r2SCAN gives VNbS4 [P21/c] an average S-site bond length (3 nearest neighbors) of 2.425 Å.
PBE+D3(BJ) predicts that indium(II) sulfide [C2/m] has an average S-site bond length (3 nearest neighbors) of 2.590 Å.
rev-vdW-DF2 predicts that Sn2SH2 [C2/m] has an average S-site bond length (3 nearest neighbors) of 2.712 Å.
PBE+D3(BJ) predicts that VPt2S6 [C2/m] has an average S-site bond length (3 nearest neighbors) of 2.388 Å.